Calculated properties

a mean-field microkinetic model on RPBE//rev-vdW-DF2 (worse than guessing on published processes) run on thermal ALD of MoSi2 on Mo/Si-terminated tetragonal MoSi2(110) from MoOCl4, then SiH3CH3, doses: 10 Pa for 2 s then 100 Pa for 10 s, with 5 s purges (remark: this model missed its lab check; some by-products' volatility is assumed; no growth of MoSi2, with solid C favoured; that may be false, as this functional puts deposition too far uphill; the amount may depend on the film's assumed reach) finished: net Mo growth per cycle (300 °C) = 0.00 atoms/nm², net Si growth per cycle (300 °C) = 0.00 atoms/nm²